DFT results

C10H14N4S2 (P21/c) by r2SCAN+rVV10 → atomic volume 9.7 Å³ per atom
Na3CrPu2Se6 (sodium chromium plutonium selenide) (C2/m) by r²SCAN → number of electrons in occupied 3d states per Cr atom 4.6, occupied Cr 3d band center relative to the valence band maximum -2.65 eV, number of electrons in occupied 6d states per Pu atom 2.0, number of electrons in occupied 5f states per Pu atom 5.3, occupied Pu 5f band center relative to the valence band maximum -0.87 eV, number of electrons in occupied 4p states per Se atom 4.7
BaMgZnO3 (barium magnesium zinc oxide) (Cmcm) by r²SCAN → n-type DOS effective mass 0.35 mₑ, electron effective density of states (Nc) at room temperature 5.1e+18 per cm³, splitting between the lowest and second-lowest conduction bands 0.81 eV, mh* 1.4 mₑ, DOS effective mass m*_DOS (holes) 3.6 mₑ, effective valence band density of states (300 K) 1.7e+20 per cm³
Hf-Mn-Ga compound Hf2Mn2Ga (P4/mbm) by r²SCAN → Hf 5d partial density of states at the Fermi level per eV per Hf atom 0.69, Mn 3d partial density of states at the Fermi level per eV per Mn atom 0.46, Ga 4s partial density of states at the Fermi level per eV per Ga atom 0.025, Ga 4p partial density of states at the Fermi level per eV per Ga atom 0.29
Bi6ZrO8(PO4)2 (C2) by r2SCAN shifted to the HSE06 gap + SOC → long-wavelength index of refraction 2.17, electronic dielectric constant 4.73, refractive index at 589 nm 2.25, static electronic birefringence 0.100, birefringence Δn at 589 nm 0.114, Abbe number 22
Cs2ThI5Cl (I4mm) by r2SCAN+rVV10 → energy separation ΔE to the next valence band 0.00 eV
Nb-Au-Al compound Nb12AuAl3 (Pmmm) by r²SCAN → imaginary part of the interband dielectric function at 3 eV 20, imaginary part of the interband dielectric function at 5 eV 11
Sc-Rh-Pd compound Sc2RhPd (P4/mmm) by r²SCAN → bare conduction-electron plasma energy Ep 5.58 eV, minimum unscreened plasma energy over polarizations 4.99 eV, lowest plasmon frequency 10.99 eV, negative of the ratio of the real to the imaginary part of the permittivity at 633 nm 0.34, fraction of incident sunlight absorbed by an opaque specimen 40 %, luminous transmittance of a 10 nm thick film 46 %
LaCu3Rh4O12 (lanthanum copper rhodium oxide) (Im-3) by r2SCAN+U → real part of the dielectric constant at a wavelength of 633 nm 14, Im(ε) at 633 nm 7.1
Rh-Pd-Pt-Ga compound RhPd2PtGa2 (Pmc21) by r²SCAN → Rh 4d partial density of states at the Fermi level per eV per Rh atom 0.72, Pd 4d partial density of states at the Fermi level per eV per Pd atom 0.27, Pt 5d partial density of states at the Fermi level per eV per Pt atom 0.27, Ga 4s partial density of states at the Fermi level per eV per Ga atom 0.060, Ga 4p partial density of states at the Fermi level per eV per Ga atom 0.22
CsU2(PO4)3 (P21/c) by r2SCAN+U shifted to the HSE06 gap → direct absorption onset at α = 1 μm⁻¹ 3.82 eV, calculated absorption onset energy minus bandgap 0.65 eV, direct absorption onset at α = 10 μm⁻¹ 5.98 eV, coefficient of direct absorption for 589 nm light 0.00 per μm, theoretical maximum power conversion efficiency of a 0.5 μm thick solar cell from direct absorption 1.1 %
La8As3Se4 (C2/m) by r2SCAN+rVV10 → density of electronic states at εF 0.45 per eV per atom
Y3Ru3Ge2Si (P-62m) by r²SCAN (remark: metallic, and in good metals electrons carry most of the heat) → bulk/shear modulus ratio 1.78, speed of longitudinal sound waves 5.57 km s⁻¹, shear-wave speed cs 3.15 km s⁻¹, mean sound velocity vm 3.51 km s⁻¹, Debye temperature (ΘD) 398 K, lower limit of lattice thermal conductivity 0.96 W m-1 K-1
La2PdAu3In4 (P-4m2) by r²SCAN → Drude plasma frequency 4.40 eV, rms electron group velocity at EF 5.58 ×10⁵ m/s, bulk resistivity × electron mean free path 14.9 ×10⁻¹⁶ Ω m², lowest plasma frequency ωp 3.82 eV, maximum plasma frequency 4.67 eV, resistivity–mean free path product along the best axis 12.8 ×10⁻¹⁶ Ω m²
Ba4N (barium nitride) (P-1) by r2SCAN+rVV10 → zz component of the N electric-field-gradient tensor in its principal axis system -1.71 ×10²¹ V/m², asymmetry parameter of the electric field gradient at N 0.78, absolute value of the nuclear quadrupole coupling constant of nitrogen 0.843 MHz, highest NQR transition frequency for N 0.796 MHz
C10H20N4O3 (P-1) by r2SCAN+rVV10 → formation energy relative to the convex hull 177 meV atom⁻¹, cohesive energy of the solid 4.36 eV/atom, crystallographic density Dx 1.39 g/cm3